| compound | space group | system | functional | remark | result | measured |
|---|---|---|---|---|---|---|
| triclinic ordered KNaSe1.5S1.5 | P1, triclinic | - | r²SCAN+rVV10 | - | ρ 3.02 g/cm³; energy above the lowest-energy combination of other phases 21 meV per atom; atomisation energy per atom 3.02 eV atom⁻¹ | - |
| PbYO2Cl | I4mm | - | r2SCAN | - | formation energy per atom -2.54 eV atom⁻¹ | - |
| monoclinic Ag2SnBr6 | Cm, monoclinic | - | r²SCAN+rVV10 with independent particles and r²SCAN+rVV10's gap, where absorption reaches 1 per μm | by direct transitions alone, 0.37 eV above the indirect gap | photon energy at α = 1 × 10⁴ cm⁻¹ 1.33 eV | - |
| triclinic ordered LiBr1.5Cl0.5O2 | P1, triclinic | gap: HSE06, wavelength: 589, thickness: 500 | an independent-particle absorption spectrum (r²SCAN+rVV10, shifted to HSE06's gap) | - | theoretical energy of the absorption threshold above the fundamental gap 0.11 eV; polarization-dependent absorption edge shift 0.14 eV; α(589 nm) 0.00 per μm; photovoltaic efficiency limit for an absorber thickness of 500 nm 3.7 %; n(589 nm) 1.91; birefringence at 589 nm 0.754 | - |
| orthorhombic NbO2 | Pbcn, orthorhombic | wavelength: 633, thickness: 200 | PBEsol | - | a* (CIE 1976 L*a*b*) 2; CIELAB yellow-blue coordinate b* 29; C* 29; flat-surface solar absorptance 54 %; visible light transmittance of a film 200 nm thick 0.0 %; hyperbolic bandwidth 0.00 eV | - |
| trigonal Zn3ONBr | P3m1, trigonal | - | r²SCAN+rVV10 | - | formation energy per atom -0.63 eV atom⁻¹ | - |
| Ba3Te2O9 | P63/mmc | - | r2SCAN | - | ρ 5.90 g/cm³; energy above the lowest-energy combination of other phases 54 meV per atom; atomisation energy per atom 4.69 eV atom⁻¹ | - |
| LiPd2Zn | Fm-3m | - | PBEsol | - | formation energy per atom -0.56 eV atom⁻¹ | - |
| orthorhombic Li2TiO3 | Pmmn, orthorhombic | - | r2SCAN | - | formation energy per atom -2.85 eV atom⁻¹ | Li2TiO3 (C2/c): formation enthalpy -1670.7 kJ/mol (298.15 K) |
| monoclinic CaBC5 | C2, monoclinic | - | r2SCAN | - | cell volume per atom 10.8 Å3/atom | - |
| tetragonal ordered PdCd0.5Zn0.5 | P4/mmm, tetragonal | - | phonons alone in r²SCAN, at 300 K | - | r2SCAN electron mean free path at 300 K 33.9 nm | - |
| Fe7N | C2/m | - | r2SCAN | - | spin polarisation P of the electric current 35 %; lowest plasma frequency ωp along any direction 2.82 eV; intraband plasma frequency maximised over crystal directions 3.72 eV; ρλ figure of merit 17.8 10⁻¹⁶ Ω m²; ρλ along the best axis 15.2 10⁻¹⁶ Ω m²; ρλ figure of merit along the least favorable axis 24.1 10⁻¹⁶ Ω m² | - |
| orthorhombic La3AlS6 | Pnn2, orthorhombic | - | r2SCAN | - | formation energy per atom -2.20 eV atom⁻¹ | - |
| tetragonal SrPt2Ga2 | P4/nmm, tetragonal | wavelength: 633, thickness: 10 | r²SCAN, from the optical spectrum | - | plasma frequency of the conduction electrons 4.67 eV | - |
| trigonal AlSbI | P-3m1, trigonal | - | r²SCAN with independent particles and HSE06's gap | - | polarization-dependent absorption edge shift 0.57 eV | - |
| orthorhombic As2S3 | Cmc21, orthorhombic | - | r²SCAN+rVV10 | - | formation energy per atom -0.16 eV atom⁻¹ | As2S3 (orpiment, P21/c): formation enthalpy -91.6 kJ/mol (298.15 K) |